Calculated properties

Formula & Symmetry & Method & Width of hyperbolic range [eV] & Mean interband ε2 from 800 to 2500 nm \\
\hline
La$_2$Mg$_4$PdRu & No. 38 & DFT (r2SCAN) & 0.00 & 35 \\
Ca$_2$Rh$_2$Zn$_{15}$ & No. 166 & DFT (r2SCAN) & 0.00 & 66 \\
YSc3Ag2 & Pmc21 & DFT (r2SCAN) & 0.00 & 34 \\
AuSb$_3$Ti$_5$ & No. 193 & DFT (r2SCAN) & 0.00 & 40 \\